Simulation summary

When a Ga atom (bonded to 4 O; 3.12 Å from the defect) at interstitial H (charge -1; as a hydroxyl; nearest metals Ga at 2.6 Å, In at 2.6 Å, In at 2.6 Å, Ga at 3.1 Å and In at 3.2 Å) in amorphous In-Ga oxide (In:Ga = 1:1) is calculated with r2SCAN meta-GGA (remark: not checked against measurements; a learned potential made the glass; it may ionize in a larger cell; metals trap two of the electrons, and in HSE06 such forms are almost never as stable as charge +1; includes a lasting rearrangement of the glass; without the cell's charged background, about 0.2 eV higher per unit of positive charge; with the core hole its sign may differ), the initial-state Ga 1s core-level shift (CLS) from the mean Ga binding energy in the defect-free film is -0.13 eV and the initial-state gallium 1s core-electron binding energy minus that of the same atom without the defect is -0.05 eV. We ran r2SCAN meta-GGA on a Ga atom (bonded to 5 O; 3.99 Å from the defect) at interstitial H (charge +1; as a hydroxyl; nearest metals Ga at 2.3 Å, In at 2.4 Å, Ga at 2.5 Å, In at 2.7 Å and Ga at 2.8 Å) in amorphous In-Ga oxide (In:Ga = 1:5) (remark: not checked against measurements; a learned potential made the glass; without the cell's charged background, about 0.2 eV higher per unit of positive charge; with the core hole its sign may differ) and found that its initial-state Ga 1s core-level shift (CLS) from the mean Ga binding energy in the defect-free film is 0.37 eV and its initial-state gallium 1s core-electron binding energy minus that of the same atom without the defect is 0.06 eV. We ran r2SCAN meta-GGA on a Ga atom (bonded to 4 O and 1 H; to 5 O without the defect; 1.95 Å from the defect) at an O vacancy holding one H (charge +1; as H on metal; the missing O was bonded to 3 Ga; nearest metals Ga at 1.7 Å, Ga at 2.1 Å, Ga at 3.0 Å, Ga at 3.0 Å and Zn at 3.1 Å) in amorphous Ga-Zn oxide (Ga:Zn = 2:1) (remark: not checked against measurements; a learned potential made the glass; without the cell's charged background, about 0.2 eV higher per unit of positive charge; with the core hole its sign may differ) and found that its initial-state Ga 1s core-level shift (CLS) from the mean Ga binding energy in the defect-free film is 0.49 eV and its initial-state gallium 1s core-electron binding energy minus that of the same atom without the defect is 0.33 eV. When a Ga atom (bonded to 4 O; 3.57 Å from the defect) at an O vacancy (charge +2; the missing O was bonded to 1 In and 2 Ga; nearest metals Ga at 2.1 Å, Ga at 2.3 Å, In at 3.2 Å, In at 3.4 Å and Ga at 3.5 Å) in a-In–Ga–Zn–O with cation ratio In:Ga:Zn = 1:2:1 is calculated with r2SCAN meta-GGA (remark: not checked against measurements; a learned potential made the glass; the structure isn't a minimum in HSE06; includes a lasting rearrangement of the glass; without the cell's charged background, about 0.2 eV higher per unit of positive charge; with the core hole its sign may differ), the initial-state Ga 1s core-level shift (CLS) from the mean Ga binding energy in the defect-free film is -0.03 eV and the initial-state gallium 1s core-electron binding energy minus that of the same atom without the defect is -0.28 eV. When a Ga atom (bonded to 5 O; 3.60 Å from the defect) at an O vacancy holding two H (charge +2; as one H on metal and a hydroxyl; the missing O was bonded to 2 In and 2 Ga; nearest metals Ga at 1.8 Å, Ga at 1.9 Å, In at 2.7 Å, In at 3.2 Å and Ga at 3.5 Å) in amorphous In-Ga mixed oxide with a molar In-to-Ga ratio of 2:1 is calculated with r2SCAN meta-GGA (remark: not checked against measurements; a learned potential made the glass; includes a lasting rearrangement of the glass; without the cell's charged background, about 0.2 eV higher per unit of positive charge; with the core hole its sign may differ), the initial-state Ga 1s core-level shift (CLS) from the mean Ga binding energy in the defect-free film is -0.12 eV and the initial-state gallium 1s core-electron binding energy minus that of the same atom without the defect is -0.04 eV. We ran r2SCAN meta-GGA on a Ga atom (bonded to 4 O; 2.79 Å from the defect) at an O vacancy holding two H (charge +2; as one H on metal and a hydroxyl; the missing O was bonded to 3 Ga; nearest metals Ga at 1.9 Å, Ga at 2.0 Å, Ga at 2.1 Å, Zn at 3.0 Å and Ga at 3.1 Å) in amorphous Ga-Zn oxide (Ga:Zn = 5:1) (remark: not checked against measurements; a learned potential made the glass; without the cell's charged background, about 0.2 eV higher per unit of positive charge; with the core hole its sign may differ) and found that its initial-state Ga 1s core-level shift (CLS) from the mean Ga binding energy in the defect-free film is 0.20 eV and its initial-state gallium 1s core-electron binding energy minus that of the same atom without the defect is 0.15 eV. When a Ga atom (bonded to 4 O; 3.59 Å from the defect) at interstitial H (charge -1; as a hydroxyl; nearest metals Ga at 2.4 Å, In at 2.8 Å, Ga at 2.9 Å, Ga at 3.1 Å and Ga at 3.4 Å) in amorphous In-Ga mixed oxide with a molar In-to-Ga ratio of 1:2 is calculated with r2SCAN meta-GGA (remark: not checked against measurements; a learned potential made the glass; metals trap two of the electrons, and in HSE06 such forms are almost never as stable as charge +1; without the cell's charged background, about 0.2 eV higher per unit of positive charge; with the core hole its sign may differ), the initial-state Ga 1s core-level shift (CLS) from the mean Ga binding energy in the defect-free film is 0.10 eV and the initial-state gallium 1s core-electron binding energy minus that of the same atom without the defect is 0.00 eV. We ran r2SCAN meta-GGA on a Ga atom (bonded to 4 O; 2.73 Å from the defect) at interstitial H (charge +1; as a hydroxyl; nearest metals Ga at 2.3 Å, Ga at 2.4 Å, Ga at 2.7 Å, Ga at 3.0 Å and Ga at 3.0 Å) in a-In–Ga–Zn–O with cation ratio In:Ga:Zn = 1:4:1 (remark: not checked against measurements; a learned potential made the glass; without the cell's charged background, about 0.2 eV higher per unit of positive charge; with the core hole its sign may differ) and found that its initial-state Ga 1s core-level shift (CLS) from the mean Ga binding energy in the defect-free film is -0.09 eV and its initial-state gallium 1s core-electron binding energy minus that of the same atom without the defect is 0.06 eV. We ran r2SCAN meta-GGA on a Ga atom (bonded to 5 O; 3.59 Å from the defect) at interstitial H (charge +1; as a hydroxyl; nearest metals Zn at 2.3 Å, In at 2.4 Å, In at 2.6 Å, In at 2.7 Å and In at 3.5 Å) in amorphous In-Ga-Zn oxide (In:Ga:Zn = 3:2:1) (remark: not checked against measurements; a learned potential made the glass; without the cell's charged background, about 0.2 eV higher per unit of positive charge; with the core hole its sign may differ) and found that its initial-state Ga 1s core-level shift (CLS) from the mean Ga binding energy in the defect-free film is -0.08 eV and its initial-state gallium 1s core-electron binding energy minus that of the same atom without the defect is 0.05 eV. When a Ga atom (bonded to 5 O; 3.68 Å from the defect) at an O vacancy (charge +2; the missing O was bonded to 3 Ga; nearest metals Ga at 2.4 Å, Ga at 2.5 Å, Ga at 2.7 Å, Ga at 3.1 Å and Ga at 3.7 Å) in amorphous Ga2O3 is calculated with r2SCAN meta-GGA (remark: not checked against measurements; a learned potential made the glass; includes a lasting rearrangement of the glass; without the cell's charged background, about 0.2 eV higher per unit of positive charge; with the core hole its sign may differ), the initial-state Ga 1s core-level shift (CLS) from the mean Ga binding energy in the defect-free film is -0.11 eV and the initial-state gallium 1s core-electron binding energy minus that of the same atom without the defect is -0.18 eV.